DFT results

Task: estimate the r2SCAN meta-GGA result for orthorhombic Ni$_{6}$CuNb (Cmmm) (pressure: 2 GPa).
Answer: N(E) within ~0.2 eV of E$_{F}$ 1.026 states/eV per atom

Task: estimate the HSE06 hybrid DFT result for tetragonal Sc$_{5}$Te (P4/mmm).
Answer: N(E) within ~0.2 eV of E$_{F}$ 0.842 states/eV per atom

Task: estimate the PBEsol+SOC result for RuRh2Ag (P3m1) (on the lattice of RuCo2Ag).
Answer: N(E) within ~0.2 eV of E$_{F}$ 1.221 states/eV per atom

Task: estimate the r2SCAN meta-GGA result for hexagonal V$_{2}$CN (P$\bar{6}$m2).
Answer: N(E) within ~0.2 eV of E$_{F}$ 0.549 states/eV per atom and average Fermi velocity 4.200 10⁵ m/s

Task: estimate the HSEsol result for tetragonal AlIr$_{2}$ZrY (I$\bar{4}$m2).
Answer: N(E) within ~0.2 eV of E$_{F}$ 0.583 states/eV per atom

Task: estimate the r2SCAN meta-GGA result for orthorhombic Mo$_{4}$TiNb (Cmmm).
Answer: N(E) within ~0.2 eV of E$_{F}$ 0.558 states/eV per atom

Task: estimate the DFT (PBEsol) result for rhombohedral Mo$_{3}$N$_{2}$ (R$\bar{3}$c).
Answer: N(E) within ~0.2 eV of E$_{F}$ 0.553 states/eV per atom, VRH shear modulus G 158.9 GPa, Hill-averaged Young's modulus 412.4 GPa, C11 561.5 GPa, C12 204.0 GPa and C13 249.0 GPa

Q: What does HSE03 give for La2PtTe (R-3m)?
A: The N(E) within ~0.2 eV of E$_{F}$ is 0.383 states/eV per atom and the average Fermi velocity is 2.580 10⁵ m/s.

Q: What does SG4 give for tetragonal AuPd$_{2}$Sc$_{3}$ (P4/mmm)?
A: The N(E) within ~0.2 eV of E$_{F}$ is 0.733 states/eV per atom.

Q: What does r2SCAN meta-GGA give for hexagonal MoB$_{4}$ (P6$_{3}$/mmc)?
A: The N(E) within ~0.2 eV of E$_{F}$ is 0.125 states/eV per atom.

Q: What does HSE12 give for rhombohedral PdV$_{3}$Ti$_{2}$ (R$\bar{3}$m) (at the lattice parameters of Ti$_{2}$V$_{3}$Ni)?
A: The N(E) within ~0.2 eV of E$_{F}$ is 0.502 states/eV per atom.

Task: estimate the HSE06 hybrid DFT result for tetragonal CuSiP$_{2}$ (I$\bar{4}$2d).
Answer: N(E) within ~0.2 eV of E$_{F}$ 0.462 states/eV per atom, C11 95.90 GPa, C12 110.2 GPa, C13 83.93 GPa, C33 127.3 GPa and C44 -9.30 GPa